| formula | space group | case | theory | remark | result |
|---|---|---|---|---|---|
| hafnium zirconate (HfZrO4) | Pc | substitutional silicon impurity at the hafnium site complexed with a substitutional strontium impurity at the hafnium site, spin-1/2 center of approximate C1 symmetry in the -1 charge state, polar o-phase, Hf and Zr ordered on alternate (001) planes | PBEsol on HSE06 geometries | this charge is never the stable one | total spin-up minus spin-down population of the Hf atoms -0.01 electrons; total spin-up minus spin-down population of the O atoms 1.00 electrons; total spin-up minus spin-down population of the Si atoms 0.00 electrons; total spin-up minus spin-down population of the Sr atoms 0.01 electrons; total spin-up minus spin-down population of the Zr atoms 0.00 electrons |
| baddeleyite-type hafnium(IV) oxide | - | substitutional scandium impurity at the hafnium site complexed with a substitutional tantalum impurity at the hafnium site, q = -1, S = 1/2, approximately C1 symmetry | DD-PBE0 on HSE06 geometries | - | total spin-up minus spin-down population of the Hf atoms 0.07 electrons; total spin-up minus spin-down population of the O atoms 0.25 electrons; total spin-up minus spin-down population of the Sc atoms 0.00 electrons; total spin-up minus spin-down population of the Ta atoms 0.67 electrons |